formula & symmetry & method & magnetization M [μB per atom] \\
\hline
Li₂FeSe₂ & Ibam & r2SCAN+rVV10 & 0.00 \\